Q: What does ωB97M-V//r2SCAN+rVV10 give for ZrCl4 adsorbed on bare amorphous HfO2 (coverage 0.84 per nm², reacted: split into ZrCl3 (on Hf and O) and Cl (on Hf), 1 Zr-Cl bond opened) (remark: not checked against measurements; one small patch, and a learned potential made the glass; other products may be lower)?
A: The reactive adsorption energy E_ads vs. gas-phase adsorbate (more negative = stronger binding) is -4.16 eV.

Task: estimate the r2SCAN result for an O atom (bonded to 2 In and 1 Ga; 3.92 Å from the defect) at an O vacancy holding one H (charge +1; as H on metal; the missing O was bonded to 4 In; nearest metals In at 2.1 Å, In at 2.1 Å, In at 2.4 Å, In at 2.5 Å and Ga at 3.4 Å) in amorphous In-Ga mixed oxide with a molar In-to-Ga ratio of 2:1 (remark: not checked against measurements; a learned potential made the glass; without the cell's charged background, about 0.2 eV higher per unit of positive charge; with the core hole its sign may differ).
Answer: initial-state O 1s core-level binding energy shift relative to the O average in the defect-free film 0.32 eV and initial-state O 1s core-level shift (CLS) from the same atom's binding energy in the pristine structure -0.01 eV

Task: estimate the HSE06 result for the point defect Er_Zn in ordered Mg0.125Zn0.875Se in F-43m (ordered alloy, 4-fold Se-coordinated 4b site, mean host bond length 2.47 Å, pure-element chemical potentials) (remark: the guest's 4f shell is frozen; not checked against measurements).
Answer: formation energy with the Fermi level at midgap -1.82 eV, stable charge state q at midgap E_F 1 e and defect formation energy at the valence band maximum (q = +1) -3.07 eV

Task: estimate the binary-encounter-Bethe (BEB) theory on G0W0 levels//ωB97X-D3(BJ) result for gaseous SnH3F (name: fluorotrihydridotin) (remark: not checked against measurements).
Answer: electron-impact TICS at 200 eV 4.64 Å², electron-impact TICS at 500 eV 2.77 Å² and electron-impact TICS at 1000 eV 1.69 Å²

Task: estimate the B3LYP-D4/C-PCM with no outer waters result for aqueous [Ti(SO4)(H2O)5]⁺ (octahedral, doublet, ligand bound by 1 sulfuryl O; ligand, in any protonation state: sulfate).
Answer: highest vibrational wavenumber in the harmonic approximation 3816 cm-1

Q: What does r2SCAN ΔSCF on r2SCAN+rVV10 geometries give for an O atom (in C4H12O4Ti; bonded to C and Ti, and to Si of the surface) of reacted Ti(OMe)4 (turned into C4H12ClO4Ti (with Cl from the slab, on Si)) on Cl–Si(100)(2×1) with one Si–Cl bond per dimer atom (surface coverage 0.85 nm⁻²) (remark: not checked against measurements; other products may be lower)?
A: The core-level O 1s binding-energy shift (relative to O bonded to C and Ti in gaseous Ti(OMe)4) is 0.91 eV, the initial-state part of the O 1s shift (relative to O bonded to C and Ti in gaseous Ti(OMe)4) is 2.41 eV and the final-state (screening) part of the O 1s shift (relative to O bonded to C and Ti in gaseous Ti(OMe)4) is -1.50 eV.

Task: estimate the rev-vdW-DF2//r2SCAN+rVV10 result for the reaction CoCp2 → Co(C5H5)* + C5H5* (dissociative adsorption) on adsorbate-free Co(0001) (0.84 nm² surface cell) (remark: not checked against measurements).
Answer: energy of adsorption before reaction, with negative values for bound states -0.92 eV, energy of the product relative to the separated reactants -2.47 eV and E_rxn at the most stable site found (product vs. separated reactants) -2.77 eV

Task: estimate the HSE06 on r2SCAN geometries result for a Zn atom (bonded to 4 O; 2.92 Å from the defect) at an O vacancy with one H 3.5 Å away (charge -1; as H on metal; the missing O was bonded to 3 In and 1 Zn; the metals nearest to the vacant site are In at 1.9 Å, In at 2.2 Å, In at 2.2 Å, In at 2.4 Å and Zn at 2.9 Å) in amorphous In-Ga-Zn oxide (In:Ga:Zn = 4:2:3) (remark: such values missed their lab check; a learned potential made the glass; it may ionize in a larger cell; metals trap two of the electrons, and in HSE06 such forms are almost never as stable as charge +1).
Answer: C_Q(⁶⁷Zn) 18.0 MHz

Task: estimate the r2SCAN on HSE06 geometries result for F on O's site next to Si on La's site in hexagonal La2O3 in P-3m1 (charge +1, spin 1/2, on the O site with 6 La at a mean 2.73 Å, about C1 symmetry, nucleus: Si with 4 O at 1.65 to 1.68 Å, part of the defect, 3.97 Å from the atom with the most spin) (remark: this charge is never the stable one; the cell is far too small for this state; the isotropic part lacks core polarization).
Answer: isotropic hyperfine interaction with the ²⁹Si nucleus -14.1 MHz and anisotropic part b of the silicon-29 hyperfine interaction (where A∥ = a + 2b) -0.33 MHz

Q: What does DD-RSH-CAM give for the point defect Cd_Be in wurtzite BeO (remark: a charge may not be stable)?
A: The FWHM at room temperature of the luminescence from hole capture by a centre of charge -1 is 0.87 eV.

Q: What does RPBE on r2SCAN geometries give for a recoiling Ga atom in GaP in F-43m (bonded to 4 P, 144-atom cell at 0 K, kicked along [1 1 0.17], 28° from pointing at a bonded neighbour, on a line that passes 0.5 Å from the Ga atom 3.8 Å ahead, one trajectory after a recoil of 35.7 eV) (remark: not checked against measurements)?
A: The excess potential energy ΔE_pot over the pristine lattice at the trajectory's highest-energy snapshot is 25.39 eV.

Q: What does HSE06 give for interstitial F near the interface of amorphous Al2O3 on amorphous InGaZn4O7 (3.7 Å into the amorphous Al2O3 from interface 1, bonded to 1 Al at charge +1, bonded to 2 Al at charge -1) (remark: one site in one model; a metastable level; includes a wider rearrangement of the stack; involves a charge at which the stack's own anions bond to each other; the defect moves or rebonds away from this site; its depth differs with its charge; this method missed its lab check)?
A: The +1/0 CTL referenced to the VBM of amorphous InGaZn4O7 is 1.23 eV, the E_C − E_t (+1/0, a-InGaZn4O7) is 1.24 eV, the +1/0 CTL referenced to the VBM of amorphous Al2O3 is 1.29 eV and the E_C − E_t (+1/0, a-Al2O3) is 4.15 eV.